Calculated properties

When Pt2Te3Se (Pmc21) is calculated with MS1 (remark: doubtful: it includes the strain energy of another functional's geometry), the energy of mixing ΔE_mix (reference states: PtTe2 and PtSe2, both in space group Pnma) is -6.283 meV/atom.